standard-density a-SiO2 network prepared by the bond-switch technique, reaction Si-O + H2O → Si-OH + H-O of one molecule with one Si-O bond, single 1.62 Å bond picked for low TS energy, attacked Si 4-fold coordinated by O, leaving O 2-fold coordinated by Si, bond angle at that O 122° | r2SCAN+rVV10 (remark: barely checked against measurements; the glass is a bond-switching model; probably about 0.2 eV too low, to judge by coupled cluster on molecules; the attacked bond doesn't fully break) | transition-state energy (relative to the free gas and the empty glass): 0.28 eV | activation barrier (from the molecule's lowest state beside the bond): 0.89 eV
amorphous Si3N4 with 4.3 NH2 and 4.3 NH per nm², reaction [C2H3O2]* + HfCp2Me2 → Me* + [C2H3O2]Hf(C5H5)2Me (HfCp2Me2 = bis(cyclopentadienyl)dimethylhafnium) at a full inhibitor layer of acetic acid (bound by AcOH + NH2* → C2H3O2* + NH3; 4.3 per nm²), 1.16 nm² cell | HSE06-D3(BJ)//r2SCAN+rVV10 (remark: not checked against measurements; from a constrained structure, not a true saddle; its edge-sharing tetrahedra may be unusually reactive; one patch of a glass that a learned potential made; other bonds change too; the slab has a lower form; the true top may be higher) | transition-state energy (relative to the separated reactants): 1.75 eV | activation barrier (from the adsorbed state): 2.65 eV